DFT results

| crystal | space group | case | functional | result |
|---|---|---|---|---|
| AlGa2B3N2P4 | Cm | +1.5% biaxial strain in the (001) plane | PET-OMAD-S (machine-learned potential) | volume per atom 13.2 Å3/atom |
| PbCd2Se3 | Imm2 | - | N12 | orientationally averaged electronic relative permittivity εr,∞ 7.295; static refractive index n(0) averaged over directions 2.701 |